Computed values

## monoclinic Cu3SbSe4 (Pc, monoclinic)
BLYP results
remark: doubtful: it includes the strain energy of another functional's geometry
ΔHf: -0.07 eV/atom
lab value: Cu3SbSe4 (I-42m): formation enthalpy = -178.6 kJ/mol (298 K, EMF)

## monoclinic CoPt2PdSi4 (Pm, monoclinic)
LDA results
ΔHf: -0.70 eV/atom